Relaxed structures from a DFT study of the gas-phase abstraction Ru(CH2CHCH2)2(cod) + H → Ru(cyclo[CH2CH2CHCHCH2CHCHCH])(CH2CHCH2)2 + H2; cod: 1,5-cyclooctadiene

They can include metastable forms and fragments. Learned potentials proposed many of the starting structures.

The reactants' complex (14 C, 23 H and 1 Ru atoms, doublet), relaxed in ωB97X-D3(BJ):
38
pbc="F F F"
Ru 0.485 -0.398 0.208
C 0.06 -2.273 -1.004
H 0.317 -2.304 -2.068
H -0.967 -2.558 -0.772
C 1.1 -2.482 -0.073
H 2.121 -2.582 -0.454
C 0.952 -2.243 1.313
H 1.856 -2.294 1.927
H 0.038 -2.536 1.837
C 2.639 0.184 0.251
H 2.822 1.212 0.577
H 3.158 -0.569 0.849
C 2.516 -0.036 -1.151
H 2.655 -1.053 -1.525
C 2.469 0.962 -2.131
H 2.454 2.024 -1.872
H 2.434 0.698 -3.191
C -0.934 0.062 1.852
H -0.597 -0.445 2.761
C -1.581 -0.726 0.889
H -1.691 -1.787 1.131
C -2.629 -0.179 -0.076
H -3.17 0.649 0.409
H -3.385 -0.959 -0.251
C -2.034 0.27 -1.419
H -2.071 -0.57 -2.129
H -2.647 1.076 -1.866
C -0.588 0.713 -1.306
H -0.038 0.676 -2.25
C -0.114 1.611 -0.322
H 0.777 2.189 -0.577
C -1.042 2.303 0.675
H -2.036 2.437 0.219
H -0.667 3.321 0.863
C -1.156 1.552 2.009
H -0.399 1.934 2.711
H -2.14 1.727 2.484
H 1.033 0.394 1.477
